baddeleyite-type hafnium oxide, substitutional Ta on the Hf site neighboring the N interstitial, charge +1, spin 1/2, about C1 symmetry, nucleus: Ta with 7 O at 2.00 to 2.27 Å and 1 N at 2.10 Å, part of the defect, 2.1 Å from the atom with the most spin by r2SCAN on HSE06 geometries (remark: this charge is never the stable one) => site spin magnetisation (Voronoi-cell integration) -0.020 electrons
ordered Hf0.5Zr0.5O2 in Pc, no. 7, substitutional Ga on the Hf site neighboring substitutional W on the Hf site, polar orthorhombic phase, Hf and Zr in alternate (001) planes, charge -2, spin 3/2, about C1 symmetry, nucleus: Hf with 7 O at 2.04 to 2.26 Å, 3.43 Å from the atom with the most spin by r2SCAN on HSE06 geometries => site spin magnetisation (Voronoi-cell integration) 0.009 electrons